DFT results

formula, symmetry, functional, result
InBiCaCl6, "P-31c, trigonal", r2SCAN+rVV10, Bader partial charge averaged over Ca sites 1.60 e; Bader partial charge averaged over Bi sites 1.76 e; Bader partial charge averaged over In sites 0.85 e; Bader partial charge averaged over Cl sites -0.70 e
PaNiZn2O6, "C2/c, monoclinic", r2SCAN+U, Bader partial charge averaged over Zn sites 1.34 e; Bader partial charge averaged over Ni sites 1.45 e; Bader partial charge averaged over Pa sites 2.98 e; Bader partial charge averaged over O sites -1.18 e
CaPd5Sb3, Cmcm, r2SCAN meta-GGA, Bader partial charge averaged over Ca sites 1.47 e; Bader partial charge averaged over Pd sites -0.38 e; Bader partial charge averaged over Sb sites 0.14 e
Ca2Ir, I4/mcm, r2SCAN meta-GGA, Bader partial charge averaged over Ca sites 1.18 e; Bader partial charge averaged over Ir sites -2.35 e
InFeBa2O5, "Cmc21, orthorhombic", r2SCAN+U, Bader partial charge averaged over Ba sites 1.56 e; Bader partial charge averaged over Fe sites 1.74 e; Bader partial charge averaged over In sites 1.83 e; Bader partial charge averaged over O sites -1.34 e
La2AsS, "P4/mmm, tetragonal", r2SCAN+rVV10, Bader partial charge averaged over La sites 1.63 e; Bader partial charge averaged over As sites -1.76 e; Bader partial charge averaged over S sites -1.50 e
CrInCuTe3, "P21/m, monoclinic", r2SCAN+rVV10, Bader partial charge averaged over Cu sites 0.18 e; Bader partial charge averaged over In sites 0.66 e; Bader partial charge averaged over Cr sites 0.99 e; Bader partial charge averaged over Te sites -0.61 e
AmTl2P2S7, "C2/m, monoclinic", r2SCAN+rVV10, Bader partial charge averaged over Tl sites 0.70 e; Bader partial charge averaged over Am sites 1.81 e; Bader partial charge averaged over P sites 1.54 e; Bader partial charge averaged over S sites -0.90 e
C12H36GaI3O6S6, R-3, r2SCAN+rVV10, Bader partial charge averaged over Ga sites 2.08 e; Bader partial charge averaged over H sites 0.10 e; Bader partial charge averaged over C sites -0.23 e; Bader partial charge averaged over O sites -1.32 e; Bader partial charge averaged over S sites 1.20 e; Bader partial charge averaged over I sites -0.73 e
GaZrSc, "I4mm, tetragonal", r2SCAN meta-GGA, Bader partial charge averaged over Sc sites 1.25 e; Bader partial charge averaged over Zr sites 0.10 e; Bader partial charge averaged over Ga sites -1.35 e
antimony selenoiodide, "Pnma, orthorhombic", r2SCAN+rVV10, Bader partial charge averaged over Sb sites 1.02 e; Bader partial charge averaged over Se sites -0.60 e; Bader partial charge averaged over I sites -0.42 e
SrRuF5, C2/c, r2SCAN meta-GGA, Bader partial charge averaged over Sr sites 1.75 e; Bader partial charge averaged over Ru sites 1.84 e; Bader partial charge averaged over F sites -0.72 e
Ba2Sr5Bi3P2, I4/mmm, r2SCAN+rVV10, Bader partial charge averaged over Ba sites 1.32 e; Bader partial charge averaged over Sr sites 1.38 e; Bader partial charge averaged over Bi sites -1.86 e; Bader partial charge averaged over P sites -1.98 e
Sc9Te2, "Cmc21, orthorhombic", r2SCAN meta-GGA, Bader partial charge averaged over Sc sites 0.45 e; Bader partial charge averaged over Te sites -1.84 e
Mn2Na4O5, "Fddd, orthorhombic", r2SCAN+U, Bader partial charge averaged over Na sites 0.85 e; Bader partial charge averaged over Mn sites 1.70 e; Bader partial charge averaged over O sites -1.36 e
PbMnF4, C2/c, r2SCAN+U, Bader partial charge averaged over Pb sites 1.60 e; Bader partial charge averaged over Mn sites 1.66 e; Bader partial charge averaged over F sites -0.81 e